{"compound": "kesterite-type Cu₂ZnSnS₄", "system": "+3% (001) biaxial strain", "experimental value": "unstrained Cu2ZnSnS4 (I-4): a = 5.455, c = 10.88 Å (single crystal, X-ray diffraction); unstrained Cu2ZnSnS4 (tetragonal, I-4): density = 4.49 g/cm³", "method": "r2SCAN", "lattice constant a [Å]": 5.575, "lattice constant c [Å]": 10.41, "density [g/cm³]": 4.509, "mean distance to the nearest neighbour [Å]": 2.342, "shortest distance from Sn to its first shell of neighbours [Å]": 2.450, "longest distance from Sn to its first shell of neighbours [Å]": 2.450}